Calculated properties

* rutile GeO2 (P42/mnm), La on Ge's site: r2SCAN meta-GGA closest lanthanum–oxygen distance, charge state 0 2.12 Å, magnitude of the La displacement from its lattice site for defect charge 0 0.48 Å, closest lanthanum–oxygen distance, charge state -1 2.16 Å, magnitude of the La displacement from its lattice site for defect charge -1 0.42 Å